Computed values

Within DFT-r2SCAN, CaTa2Ni4 [P4/mmm] is found to have a calculated density of 9.00 g/cm^3, a signed distance to the hull of all other phases (positive above) of 35 meV per atom and a DOS at the Fermi level of 0.48 per eV per atom. Within r²SCAN+rVV10, Sr2TaP2 [Pnma] is found to have a calculated density of 5.38 g/cm^3, a signed distance to the hull of all other phases (positive above) of 99 meV per atom, an atomization energy per atom of 4.92 eV atom⁻¹ and a DOS at the Fermi level of 0.13 per eV per atom.